## alpha-Al<sub>2</sub>O<sub>3</sub> [R-3c], (Si<sub>Al</sub>–O<sub>i</sub>) defect complex, charge +1, C1 symmetry, local vibrational mode: the highest of 2, an asymmetric O-O-Si stretch
HSE06 at r²SCAN's lattice results
remark: its lab check passed, but had no case like this
harmonic vibrational frequency: 1246 cm-1

## surface-hydroxylated anatase TiO<sub>2</sub>(001) (4.7 OH_t/nm²), surface O atom (bonded to Ti, and to Ti of the adsorbate; 0.4 Å above the adsorbate-free surface's top heavy atom) beside the adsorbed product of the step O-Ti(C5Me5)(OMe)2* + H2O → O-Ti(C5Me5)(OH)(OMe)* + MeOH (earlier: Ti(C5Me5)(OMe)3 binds at O-H and loses OMe as MeOH), adsorbed at an areal density of 0.78/nm²
PBEsol ΔSCF on r²SCAN+rVV10 geometries results
remark: its lab check passed, but had no case like this; the real surface's full reconstruction is left out; the product may have lower forms
O 1s binding energy (referenced to the vacuum level of the adsorbate-free surface, calibrated to one measured line): 535.52 eV
O 1s BE shift from the substrate signal: -0.17 eV

## normal spinel Al<sub>2</sub>MgO<sub>4</sub>, Bi<sub>Mg</sub>
G0W0 from r²SCAN + r²SCAN relaxation energies results
remark: spin-orbit coupling matters here, and is left out; an unsure finite-size correction; the carriers may be the host's own; a charge may not be stable; the host's gap may be too narrow; not converged with the cell's size; not checked against measurements
(+3/+2) charge transition level above the VBM: 1.18 eV

## hydroxylated (-111) surface of monoclinic ZrO<sub>2</sub> with 4.5 bridging OH groups per nm², surface Zr atom (bonded to 6 O, and to N of the adsorbate; 1.2 Å below the adsorbate-free surface's top heavy atom) beside the adsorbed product of the step O-H* + SiH(NMe2)3 → O-SiH(NMe2)2* + HNMe2, adsorbed at an areal density of 0.75/nm²
HSE06 ΔSCF on r²SCAN+rVV10 geometries results
remark: its lab check passed, but had no case like this; its calibration, in a metal, may not carry over; the product may have lower forms; less sure for a transition metal in a compound
Zr 3d5/2 binding energy (referenced to the vacuum level of the adsorbate-free surface, calibrated to one measured line): 186.44 eV

## the gas-phase ligand exchange Hf(N(CH3)2)4 + BCl3 → Hf(N(CH3)2)3Cl + BCl2N(CH3)2
transition-state theory with Eckart tunneling on ωB97M-V//ωB97X-D3(BJ) results
remark: not checked against measurements; in ωB97M-V at 300 °C it's limited by collisions, so only an upper bound; overstated, as the saddle lies below the reactants
log10(k<sub>∞</sub>/k<sub>coll</sub>) at 100 °C: 0.0
log10(k<sub>∞</sub>/k<sub>coll</sub>) at 200 °C: 0.0
log10(k<sub>∞</sub>/k<sub>coll</sub>) at 300 °C: 0.0
log10(k<sub>∞</sub>/k<sub>coll</sub>) at 400 °C: 0.0

## 4H-SiC [P6<sub>3</sub>mc], complex of scandium substituting for silicon and vanadium substituting for silicon, 4H polytype, charge -1, spin 1/2, on the quasi-cubic site of Si and the quasi-cubic site of Si, about C1 symmetry, nucleus: Si with 4 C at 1.83 to 1.90 Å, 3.15 Å from the atom with the most spin
r²SCAN on HSE06 geometries results
remark: the isotropic part lacks core polarization
isotropic part of the ²⁹Si hyperfine tensor: -32.5 MHz
axial spin-dipolar term b of the ²⁹Si A-tensor (A∥ = a<sub>iso</sub> + 2b): -1.43 MHz

## gas-phase reaction B(SiH3)3 → B(SiH3)2 + SiH3
a collision-limit estimate on PBE0-D3(BJ) results
remark: not checked against measurements
upper-bound log10 k(p→∞) at 200 °C, with k in s⁻¹: -17.9
upper-bound log10 k(p→∞) at 300 °C, with k in s⁻¹: -11.6
upper-bound log10 k(p→∞) at 400 °C, with k in s⁻¹: -7.1

## a shorted capacitor of polar (Pca21) ZrO2 (111) between Ru(0001) electrodes, 6 cation planes thick, hcp Ru strained to fit the film, abrupt single-domain model, polarization counted from cubic fluorite, with 1/2 H added for each outermost cation at its top interface
LDA on r²SCAN+rVV10 geometries results
remark: not checked against measurements; such voltages were far off in lab checks, mostly with the wrong sign
internal bias voltage at zero displacement field (top minus bottom electron barrier height): -0.03 V

## amorphous InGaZnO_x (In/Ga/Zn molar ratio 10/1/1), O atom (neighbours Zn at 1.92 Å (which has 4 O), In at 2.06 Å (5 O), In at 2.14 Å (6 O)), quenched configuration 3, free of defects, after an energy-lowering rearrangement, broadening width 1 eV, measured ZnO peak used as the energy calibration standard
LAK with a full core hole on r²SCAN geometries results
remark: not checked against measurements; a learned potential made the glass
absolute height of the 1st of 4 peaks in the oxygen K-edge absorption spectrum: 0.81 Mb
maximum cross-section σ<sub>max</sub> of O K-edge absorption peak 2 of 4: 0.80 Mb
σ<sub>abs</sub> at the 3rd of 4 O K-edge peaks: 0.80 Mb
O K-edge NEXAFS peak height (absolute cross section, 4th of 4 peaks): 0.40 Mb

## amorphous In-Zn-O with In:Zn = 1:2, O atom (bonded to 1 In and 3 Zn; 3.63 Å from the defect) at an O vacancy (charge 0; the missing O was bonded to 1 In and 3 Zn; nearest metals Zn at 1.7 Å, Zn at 1.8 Å, In at 2.2 Å, Zn at 2.7 Å and In at 3.0 Å)
r²SCAN results
remark: not checked against measurements; a learned potential made the glass; it may ionize in a larger cell; includes a lasting rearrangement of the glass; with the core hole its sign may differ
initial-state O 1s core-level shift (CLS) from the mean O binding energy in the defect-free film: -0.08 eV
initial-state oxygen 1s core-electron binding energy minus that of the same atom without the defect: -0.10 eV

## (2×1) Si(100) with one chlorine atom chemisorbed on each atom of the surface dimers, etch step Cl(g) → Cl (on the site's own Si and its neighbour Si), with the surface's Si-Si (the named bond) parted (the first reaction of Cl• near the Si-Si dimer bond of (*Si)2(*SiCl)SiCl; doped with As; As in place of a subsurface Si, two bonds from the site), simulation box with 1.18 nm² in-plane area
r²SCAN+rVV10 results
remark: not checked against measurements; a state is metallic, and so sensitive to the k-mesh; for very heavy doping, and the dopant's effect is uncertain by about 0.1 eV; without the halogen atom's spin-orbit coupling
energy change on forming the product from the separated reactants: -2.41 eV

## cubic Ag [Fm-3m], vacancy-mediated lanthanum diffusion, substitutional on the Ag site, paired with V_Ag
r²SCAN results
Bader charge of La in the lowest-energy configuration: 1.52 e
magnetic moment of the lanthanum atom in the minimum-energy configuration: 0 μ_B
defect-induced volume change upon relaxation, lowest-energy state: 11.8 Å^3
shortest La-Ag distance in the lowest-energy state: 2.94 Å

## homogeneous gas-phase protolytic reaction between Sn(CH<sub>3</sub>)<sub>4</sub> and N<sub>2</sub>H<sub>4</sub> producing Sn(NH<sub>2</sub>NH)(CH<sub>3</sub>)<sub>3</sub> and CH<sub>4</sub>
ωB97M-V//ωB97X-D3(BJ) results
H(products) − H(reactants) at 298 K: -23.1 kJ mol⁻¹
Gibbs free energy of the products relative to the reactants at 100 °C and 1 bar: -21.9 kJ mol⁻¹
Gibbs free energy of the products relative to the reactants at 200 °C and 1 bar: -21.3 kJ mol⁻¹
Gibbs free energy of the products relative to the reactants at 300 °C and 1 bar: -20.7 kJ mol⁻¹
Gibbs free energy of the products relative to the reactants at 400 °C and 1 bar: -20.0 kJ mol⁻¹

## decomposition of adsorbed Ru(CO)<sub>5</sub> to adsorbed Ru(CO)<sub>4</sub> and CO over the ruthenium (0001) surface with 3.8 preadsorbed CO per square nanometer, slab area 1.59 × 10⁻¹⁴ cm² per cell
harmonic transition-state theory on RPBE//rev-vdW-DF2 results
remark: a ligand is bound by another atom than usual; it may split as it lands; the saddle is mainly another motion than the bond's breaking; may be too fast, as any rise to the separated fragments isn't counted
log10 of the forward rate coefficient in s⁻¹ at 200 °C: 13.0
log10 of the forward rate coefficient in s⁻¹ at 300 °C: 13.1
log10 of the forward rate coefficient in s⁻¹ at 400 °C: 13.1

## bare wurtzite ZnO(10-10), I atom (in H2ISi; bonded to Si, and to Zn of the surface) of reacted SiH2I2 (split into H2ISi (on O and Zn) and I (on Zn)), coverage 0.75 per nm²
r²SCAN on r²SCAN+rVV10 geometries results
remark: other products may be lower
ground-state Bader charge of I: -0.49 e
final-state partial charge on I from Bader analysis, including the charge of the core hole: 0.12 e
adsorbate Bader electron gain in the core-hole state (overstates charge transfer): 0.26

## Si–N bond-breaking reaction between H<sub>2</sub>F<sub>3</sub>⁻ and a cluster mimicking silicon nitride (Si(NH<sub>2</sub>)<sub>2</sub>(OH)-N(SiH<sub>3</sub>)<sub>2</sub>) under aqueous conditions, 3 additional explicit water molecules, 1 M etchant, associative pathway, not the lowest path found
PBE0-D3(BJ)/SMD//B3LYP-D4 results
remark: this method missed its lab check; the vibrations don't confirm a saddle; ωB97M-V's Si-N barriers are far below those from measured etch rates
maximum Gibbs energy rise from the reactants or any minimum to a later transition state at 25 °C: 76.9 kJ mol⁻¹

## tetragonal HfSiO<sub>4</sub> [I4<sub>1</sub>/amd], (La<sub>Hf</sub>–V<sub>O</sub>) defect complex, charge 0, spin 1/2, about Cs symmetry, nucleus: O with 1 Si at 1.61 Å and 2 Hf at 2.21 to 2.25 Å, 1.61 Å from the atom with the most spin
PBEsol on HSE06 geometries results
remark: this charge is never the stable one
isotropic hyperfine parameter a for ¹⁷O: -52.5 MHz
uniaxial hyperfine constant b of the oxygen-17 nucleus (A∥ = a + 2b): -13.7 MHz
C<sub>Q</sub>(¹⁷O): 3.37 MHz
spin density integrated over the atom's Voronoi cell: 0.089 electrons

## amorphous Ga<sub>2</sub>O<sub>3</sub> (a-Ga<sub>2</sub>O<sub>3</sub>), Ga atom (neighbours O at 1.84, 1.86 and 1.87 Å; H at 1.52 Å; nearest metal Ga at 3.18 Å; 1.52 Å from the defect) at an O vacancy holding two H (charge 0; as two H on metals; the missing O was bonded to 3 Ga; nearest metals Ga at 1.9 Å, Ga at 2.2 Å, Ga at 2.6 Å, Ga at 2.7 Å and Ga at 2.9 Å)
r²SCAN results
remark: not checked against measurements; a learned potential made the glass; with the core hole its sign may differ
initial-state Ga 1s core-level shift (CLS) from the mean Ga binding energy in the defect-free film: -0.46 eV
initial-state gallium 1s core-electron binding energy minus that of the same atom without the defect: -0.40 eV

## zinc-blende Si<sub>0.5</sub>Ge<sub>0.5</sub> [F-43m], vanadium interstitial, an ordered alloy, charge +2, spin 3/2, about Td symmetry, nucleus: Si with 4 Ge at 2.40 Å, 6.07 Å from the atom with the most spin, mean of 12 alike
r²SCAN on HSE06 geometries results
spin density integrated over the atom's Voronoi cell: 0.005 electrons

## amorphous In-Zn-O with In:Zn = 2:1, O atom (neighbours In at 2.10 Å (which has 5 O), In at 2.13 Å (5 O), In at 2.20 Å (5 O); 2.62 Å from the defect) at an O vacancy holding one H (charge +1; as H on metal; the missing O was bonded to 4 In; nearest metals In at 2.1 Å, In at 2.2 Å, In at 2.4 Å, In at 2.8 Å and Zn at 3.7 Å)
LAK ΔSCF on r²SCAN geometries results
remark: not checked against measurements; a learned potential made the glass; the structure isn't a minimum in HSE06; without the cell's charged background, about 0.2 eV higher per unit of positive charge
O 1s XPS binding energy shift vs. the mean over O atoms in the defect-free film: 0.34 eV

## gaseous Ni(CO), name: carbonylnickel
G0W0@ωB97X-D3(BJ)//ωB97X-D3(BJ) results
remark: not checked against measurements
ionisation energy of occupied level 1, counted from the highest, degenerate levels grouped: 7.4 eV
ionisation energy of occupied level 2, counted from the highest, degenerate levels grouped: 7.5 eV
ionisation energy of occupied level 3, counted from the highest, degenerate levels grouped: 8.1 eV
ionisation energy of occupied level 4, counted from the highest, degenerate levels grouped: 15.0 eV
ionisation energy of occupied level 5, counted from the highest, degenerate levels grouped: 15.3 eV
ionisation energy of occupied level 6, counted from the highest, degenerate levels grouped: 18.5 eV

## OH-terminated α-cristobalite SiO<sub>2</sub>(101) bearing 4.9 single Si–OH groups per square nanometer, surface O atom (bonded to Si, and to Ni of the adsorbate; level with the adsorbate-free surface's top heavy atom) beside the adsorbed product of the step O-H* + NiCp2 → O-Ni(C5H5)* + CpH, adsorbed at an areal density of 0.61/nm²
r²SCAN ΔSCF on r²SCAN+rVV10 geometries results
remark: its lab check passed, but had no case like this; the product may have lower forms
O 1s binding energy (referenced to the vacuum level of the adsorbate-free surface, calibrated to one measured line): 536.68 eV
O 1s BE shift from the substrate signal: -1.29 eV
initial-state contribution to the O 1s core-level shift relative to the substrate peak: -0.48 eV
relaxation contribution to the O 1s chemical shift with respect to the substrate peak: -0.81 eV

## gas-phase oxidative addition MoHCp(CO)2 + CH3CH2I → MoH(C2H5)CpI(CO)2
transition-state theory with Eckart tunneling on ωB97M-V//ωB97X-D3(BJ) results
remark: this method missed its lab check on rates; may be far slower at low pressure; backside and radical paths weren't searched
log10(k<sub>∞</sub>/k<sub>coll</sub>) at 100 °C: -11.4
log10(k<sub>∞</sub>/k<sub>coll</sub>) at 200 °C: -10.3
log10(k<sub>∞</sub>/k<sub>coll</sub>) at 300 °C: -9.6
log10(k<sub>∞</sub>/k<sub>coll</sub>) at 400 °C: -9.0

## SiO2 on the polar faces of GaN, N atom (bonded to 1 Ge at 1.79 Å and 3 Ga at 1.97 to 2.01 Å; bonded to the added Ge; 1.6 Å into the GaN from the interface at the Ga face (0001) of GaN) at a Ga dangling bond (backed by three N) with Ge in place of the Ga (charge +2; 1.2 Å into the GaN from the interface at the Ga face (0001) of GaN) in a stack
r²SCAN ΔSCF on HSE06 geometries results
remark: atoms' shifts narrowly missed their lab check; one small model of the interface
N 1s binding energy minus its average over interior sites of the GaN without the defect: 1.54 eV